First-principles data

monoclinic hafnium oxide in P2_1/c, zirconium–oxygen complex (Zr_Hf–O_i); r2SCAN meta-GGA; metastable (+2/+1) thermodynamic transition level above the valence band edge 0.00 eV; metastable (+1/0) thermodynamic transition level above the valence band edge 0.28 eV; metastable (0/−1) thermodynamic transition level above the valence band edge 1.92 eV; metastable (−1/−2) thermodynamic transition level above the valence band edge 1.36 eV